Calculated properties

| Compound | Space group | Case | Theory | ħω_min of the three Cl normal modes (frozen host) [meV] | Cl vibrational energy ħω (middle of three modes, frozen host lattice) [meV] | Highest Cl vibrational frequency ħω in the rigid-lattice approximation [meV] |
|---|---|---|---|---|---|---|
| TiSi2 | Cmcm, No. 63 | Cl interstitial defect (Cl_i), most favorable site, Cl coordination: 4 Si + 3 Ti, host Si off-lattice | r2SCAN meta-GGA | 42 | 50 | 51 |
| HfC | Fm-3m, No. 225 | Cl interstitial defect (Cl_i), other low-energy position, Cl in place of a host C pushed off-site, Cl neighbors Hf ×6 and C ×6, Cl offset 0.04 Å from the nearest regular C lattice site | r2SCAN meta-GGA | 40 | 42 | 42 |